Calculated properties

## Pd2HgTe3 (P-3m1, #164)
PET-OMat-S (machine-learned potential) results
formation energy: -0.34 eV/atom

## Al3PAs2 (Cc, #9), (010) slab, 17.9-Å-thick slab
HSE06@PBE results
calculated band gap: 1.62 eV